Calculated properties

| crystal | system | functional | remark | result |
|---|---|---|---|---|
| HoTl(111) [Pm-3m] covered by CoPt(101) [P4/mmm] | - | r2SCAN+rVV10 | - | work of separation (WoS) 3.23 J/m2; shortest distance across the interface 2.70 Å; Φ(CoPt) − Φ(HoTl) 2.18 eV |
| RuP₂(010) [Pnnm] covered by BP(110) [F-43m] | - | r2SCAN+rVV10 | - | work of separation (WoS) 1.81 J/m2; shortest distance across the interface 1.91 Å; dipole-induced potential shift at the interface 0.25 eV |
| HfIr₃(100) [Pm-3m] on a Ba₃P₄(010) [Fdd2] substrate | - | r2SCAN+rVV10 with HSE06 band edges | this method failed a lab check: a barrier's change between two metals on one substrate | Φ_Bn 0.56 eV; Φ_Bp 0.51 eV |
| AlN(000-1)/NiSb₂ interface | - | r2SCAN with HSE06 band edges | this method failed its lab check | Φ_Bn 3.15 eV; Φ_Bp 2.46 eV |
| Ti3Tl on amorphous HfO2 | - | DFT-r2SCAN | a learned potential made the glass | metal work function after separation from the dielectric 3.514 eV; rigid work of separation 2.747 J/m2 |
| N-terminated diamond(100)/Ir₂Si interface | - | r2SCAN with HSE06 band edges | this method failed its lab check | Φ_Bn 3.16 eV; Φ_Bp 2.14 eV |
| 4H-SiC(0001)/ErSi interface | - | DFT-r2SCAN | - | interfacial energy 2.01 J/m2 |
| LuN(100) [Fm-3m] covered by SrMnO₃(100) [Pm-3m] | - | r2SCAN+rVV10 | - | work of separation (WoS) 1.82 J/m2; shortest distance across the interface 1.98 Å; dipole-induced potential shift at the interface 2.98 eV |
| Ru(0001) on ZnGa2O4(001) (spinel structure) | - | r2SCAN+rVV10 | this method failed a lab check: a work of adhesion's change between two substrates | interfacial cleavage energy 1.54 J/m2; effective work of adhesion min(W_sep, 2γ_metal) 1.54 J/m2; wetting angle 122 ° |
| Te(10-10) [P3₁21]/AgScO₂(01-12) [R-3m] heterostructure | - | r2SCAN+rVV10 with HSE06 band edges | - | valence band offset E_v(Te) − E_v(AgScO₂) 1.57 eV; conduction band offset E_c(Te) − E_c(AgScO₂) -1.54 eV |
| S in place of Si at the interface of NiSi(100) on Si(111) | 1.3×10¹⁴ per cm² | DFT-r2SCAN | an idealized interface; this method failed its lab check | electron Schottky barrier height shift, doped minus undoped -0.02 eV |
| P6/mmm TiB2(10-11) on P-3m1 MgAl2C2(0001) | - | r2SCAN+rVV10 | - | shortest distance across the interface 1.60 Å; dipole-induced potential shift at the interface 1.10 eV |
| ZnS(100) [F-43m] covered by Co(100) [Fm-3m] | - | r2SCAN+rVV10 | - | shortest distance across the interface 2.23 Å; dipole-induced potential shift at the interface -2.12 eV |
| P63mc CdSe(0001)A on P63/mmc Al5C3N(0001) | - | r2SCAN+rVV10 with HSE06 band edges | - | valence band offset E_v(CdSe) − E_v(Al₅C₃N) -0.06 eV; conduction band offset E_c(CdSe) − E_c(Al₅C₃N) -0.90 eV |
| VP on Si(110) | - | r2SCAN with HSE06 band edges | this method failed its lab check | Φ_Bn 0.51 eV; Φ_Bp 0.61 eV |
| GaP(110)/Ta interface | - | r2SCAN with HSE06 band edges | this method failed a lab check: a barrier's change between two contacts on one III–V crystal; this method failed a lab check: a barrier's change between two nitrides or other such compounds on Si or Ge | Φ_Bn 1.45 eV; Φ_Bp 0.78 eV |
| GaAs(100)/ZrGa₂ interface | - | DFT-r2SCAN | - | interfacial energy 0.41 J/m2 |
| P4/nmm BiOF(001) on Fm-3m NaI(110) | - | r2SCAN+rVV10 with HSE06 band edges | - | valence band offset E_v(BiOF) − E_v(NaI) -1.54 eV |
| AlN(10-10) [P6₃mc] covered by ZnO₂H₂(001) [P2₁2₁2₁] | - | r2SCAN+rVV10 | - | work of separation (WoS) 2.20 J/m2; shortest distance across the interface 1.81 Å; dipole-induced potential shift at the interface 1.30 eV |
| R-3m Bi(01-12) on Pnnm FeP2(010) | - | r2SCAN+rVV10 | - | shortest distance across the interface 2.72 Å; dipole-induced potential shift at the interface -1.19 eV |
| GaSb/In₀.₆₂₅Al₀.₃₁₂₅Ga₀.₀₆₂₅As₀.₈₁₂₅Sb₀.₁₈₇₅ heterojunction on a (001) GaSb substrate | - | HSE06 with spin–orbit coupling | - | conduction band offset E_c(In₀.₆₂₅Al₀.₃₁₂₅Ga₀.₀₆₂₅As₀.₈₁₂₅Sb₀.₁₈₇₅) − E_c(GaSb) -0.494 eV; valence band offset E_v(GaSb) − E_v(In₀.₆₂₅Al₀.₃₁₂₅Ga₀.₀₆₂₅As₀.₈₁₂₅Sb₀.₁₈₇₅) 0.532 eV; calculated bandgap of GaSb 0.589 eV; calculated bandgap of In₀.₆₂₅Al₀.₃₁₂₅Ga₀.₀₆₂₅As₀.₈₁₂₅Sb₀.₁₈₇₅ 0.627 eV |
| Pb(001)/TiAl-terminated antiperovskite-structured Ti₃AlN(001) stack | - | r2SCAN+rVV10 | - | interfacial cleavage energy 1.61 J/m2; effective work of adhesion min(W_sep, 2γ_metal) 0.93 J/m2; wetting angle 0 °; interlayer distance at the interface 2.34 Å |
| ZrTe₃(10-1) [P2₁/m] on a Cu₃TaS₄(110) [P-43m] substrate | - | r2SCAN+rVV10 with HSE06 band edges | this method failed a lab check: a barrier's change between two metals on one substrate | Φ_Bn 2.21 eV; Φ_Bp 0.64 eV |
| Bi₁₂SiO₂₀(100) [I23] covered by Ca₄P₂O(001) [I4/mmm] | - | r2SCAN+rVV10 | - | work of separation (WoS) 1.32 J/m2; shortest distance across the interface 2.12 Å; dipole-induced potential shift at the interface -0.84 eV |
| P63/mmc MnAs(10-10) on I-42m Cu2CdGeSe4(001) | - | r2SCAN+rVV10 with HSE06 band edges | this method failed a lab check: a barrier's change between two metals on one substrate | Φ_Bn 0.41 eV; Φ_Bp 0.42 eV |
| SrUO₄(01-12) [R-3m] covered by TaAs₂(100) [C2/m] | - | r2SCAN+rVV10 | this method failed a lab check: work of separation | work of separation (WoS) 1.34 J/m2 |
| CuI(10-10) [P6₃mc]/InGaSb₂(100) [P-4m2] [zincblende (110)] heterostructure | - | r2SCAN+rVV10 with HSE06 band edges | - | valence band offset E_v(CuI) − E_v(InGaSb₂) -0.47 eV; conduction band offset E_c(CuI) − E_c(InGaSb₂) 2.02 eV |
| ThCu₂P₂(0001) [P-3m1] covered by Li₂Te(111) [Fm-3m] | - | r2SCAN+rVV10 | - | work of separation (WoS) 0.56 J/m2; shortest distance across the interface 2.60 Å; dipole-induced potential shift at the interface -0.99 eV |
| HfN(100) [Fm-3m] covered by VN(100) [Fm-3m] | - | r2SCAN+rVV10 | - | work of separation (WoS) 2.00 J/m2; shortest distance across the interface 2.32 Å; Φ(VN) − Φ(HfN) 1.60 eV |
| AlN(10-10)/MgPd interface | - | DFT-r2SCAN | - | interfacial energy 2.05 J/m2 |
| SrSb₂O₆(10-12) [P-31m] covered by AlGa₃N₄(010) [Cm] [wurtzite (11-20)] | - | r2SCAN+rVV10 | - | work of separation (WoS) 1.84 J/m2; shortest distance across the interface 1.83 Å; dipole-induced potential shift at the interface 0.68 eV |
| Fd-3m ZnAl2S4(111) on P-3m1 HfS2(0001) | - | r2SCAN+rVV10 with HSE06 band edges | - | valence band offset E_v(ZnAl₂S₄) − E_v(HfS₂) 0.94 eV; conduction band offset E_c(ZnAl₂S₄) − E_c(HfS₂) 2.50 eV |